Calculated properties

At the LDA level, AlNiLaSb [Pmn2$_1$, No. 31] shows a N(E) within ~0.2 eV of E$_F$ of 0.737 states/eV per atom.